DFT results

Sr3TiAl2O9 in P-3m1
functional: vdW-DF-cx
electronic DOS in a window of about ±0.4 eV centered on the Fermi energy: 0.561 states/eV per atom

Pd4Ge in P2/m
functional: r2SCAN
electronic DOS in a window of about ±0.4 eV centered on the Fermi energy: 0.447 states/eV per atom
max. Γ phonon freq. (computed cell): 257.7 cm-1

MgY3O in Pm-3m
functional: PBEsol
electronic DOS in a window of about ±0.4 eV centered on the Fermi energy: 0.727 states/eV per atom

Nb4Se7S in P3m1
functional: rev-vdW-DF2
electronic DOS in a window of about ±0.4 eV centered on the Fermi energy: 0.556 states/eV per atom

Ba2SrCa in Imm2
functional: SOGGA
electronic DOS in a window of about ±0.4 eV centered on the Fermi energy: 1.401 states/eV per atom

Zr6CN5 in P4/mmm
functional: PBEsol
electronic DOS in a window of about ±0.4 eV centered on the Fermi energy: 0.296 states/eV per atom
G_VRH: 160.7 GPa
E_Hill: 400.7 GPa
C11: 468.6 GPa
C12: 213.8 GPa
C13: 111.6 GPa

HfTiTa2Ge2 in P4mm
functional: PBEsol
electronic DOS in a window of about ±0.4 eV centered on the Fermi energy: 0.490 states/eV per atom
max. Γ phonon freq. (computed cell): 260.6 cm-1
ΔE_mix vs. P4/nmm HfTaGe and P4/nmm TiTaGe: 10.12 meV per atom

Hf3P4 in I-43d
functional: HSE06
electronic DOS in a window of about ±0.4 eV centered on the Fermi energy: 0.112 states/eV per atom

SrLaPd2As2 in C2/m
functional: HSE06
electronic DOS in a window of about ±0.4 eV centered on the Fermi energy: 0.224 states/eV per atom

Mo5W in Cmmm
functional: r2SCAN
electronic DOS in a window of about ±0.4 eV centered on the Fermi energy: 0.556 states/eV per atom
max. Γ phonon freq. (computed cell): 255.3 cm-1

Sr2SnSiGe in Pm
functional: LDA
electronic DOS in a window of about ±0.4 eV centered on the Fermi energy: 0.392 states/eV per atom

MnFe2In3 in P4/mmm
functional: PBEsol
electronic DOS in a window of about ±0.4 eV centered on the Fermi energy: 1.053 states/eV per atom
spin polarization near the Fermi level: -58.31 %
max. Γ phonon freq. (computed cell): 224.4 cm-1
maximum site-projected spin moment: 3.116 μ_B